DFT results

Calculations on Pb$_{3}$SeTe$_{2}$ (space group No. 65) (pressurized to 6 GPa) with DFT-r2SCAN yield an electronic density of states near the Fermi level (within about 0.2 eV) of 0.483 states/eV per atom.
With revTPSS, we obtain for TaCrIr$_{6}$ (space group No. 123) an electronic density of states near the Fermi level (within about 0.2 eV) of 0.636 states/eV per atom, a DOS spin polarization near E$_{F}$ of 36.07 % and a largest on-site spin moment of 1.964 μ_B.
With SG4, we obtain for W$_{5}$Ta (space group No. 123) an electronic density of states near the Fermi level (within about 0.2 eV) of 0.396 states/eV per atom.
With DFT-HSE06, we obtain for A15 V$_{3}$Co (biaxially strained by -2% in the (110) plane) an electronic density of states near the Fermi level (within about 0.2 eV) of 0.351 states/eV per atom, an E$_{strain}$ of 13.86 meV/atom and an average in-plane normal stress (+ tensile, − compressive) of -9.460 GPa.
With DFT (LDA), we obtain for FeCo$_{2}$Rh (space group No. 119) (with the lattice vectors of FeIr$_{2}$Rh) an electronic density of states near the Fermi level (within about 0.2 eV) of 1.433 states/eV per atom, an average band velocity magnitude at E$_{F}$ of 2.329 10⁵ m/s, a DOS spin polarization near E$_{F}$ of -40.88 %, a largest on-site spin moment of 2.771 μ_B, a magnetocrystalline anisotropy energy (positive for an easy axis) of 0.045 meV/atom and an E$_{MCA}$/V (easy axis positive) of 0.557 MJ/m³.
With DFT-r2SCAN, we obtain for Cu6CoNi (space group P-6m2) an electronic density of states near the Fermi level (within about 0.2 eV) of 0.466 states/eV per atom, a DOS spin polarization near E$_{F}$ of -26.04 % and a largest on-site spin moment of 1.909 μ_B.
With TASK, we obtain for rock-salt scandium monoselenide (space group No. 225) (under biaxial strain of -4.5% in the (111) plane, other dimensions fixed) an electronic density of states near the Fermi level (within about 0.2 eV) of 0.507 states/eV per atom and an average band velocity magnitude at E$_{F}$ of 7.436 10⁵ m/s.
Calculations on InAlSb2 (space group Cm) with DFT-r2SCAN yield an electronic density of states near the Fermi level (within about 0.2 eV) of 0.397 states/eV per atom and an average band velocity magnitude at E$_{F}$ of 9.170 10⁵ m/s.
Calculations on tungsten digermanide (WGe$_{2}$) (space group No. 180) with DFT (LDA) yield an electronic density of states near the Fermi level (within about 0.2 eV) of 0.334 states/eV per atom.
Calculations on TiNb4N5 (space group C2/m) (at 6 GPa) with DFT-r2SCAN yield an electronic density of states near the Fermi level (within about 0.2 eV) of 0.404 states/eV per atom.
With TM, we obtain for Al4Se3S2 (space group C2/m) an electronic density of states near the Fermi level (within about 0.2 eV) of 0.220 states/eV per atom.
With HSE12s, we obtain for MnP-type zirconium monotelluride an electronic density of states near the Fermi level (within about 0.2 eV) of 0.312 states/eV per atom.
Calculations on Mg$_{4}$Rh$_{2}$CoAu (space group No. 166) with DFT-r2SCAN yield an electronic density of states near the Fermi level (within about 0.2 eV) of 0.329 states/eV per atom, a DOS spin polarization near E$_{F}$ of -20.24 % and a largest on-site spin moment of 1.521 μ_B.
Calculations on Np2Rh2Sn (space group P4/mbm) with DFT-HSE06 yield an electronic density of states near the Fermi level (within about 0.2 eV) of 0.542 states/eV per atom, a DOS spin polarization near E$_{F}$ of 38.03 % and a largest on-site spin moment of 3.411 μ_B.
Calculations on tetragonal yttrium dicarbide (-2% uniaxial strain parallel to [110]) with DFT-r2SCAN yield an electronic density of states near the Fermi level (within about 0.2 eV) of 0.241 states/eV per atom, an average band velocity magnitude at E$_{F}$ of 9.612 10⁵ m/s, an E$_{strain}$ of 3.760 meV/atom and a longitudinal stress in uniaxial tension (+) or compression (−) of -4.581 GPa.
Calculations on LaSi2 (space group I41/amd) (on the lattice of CmSi2) with DFT-PBEsol yield an electronic density of states near the Fermi level (within about 0.2 eV) of 0.530 states/eV per atom.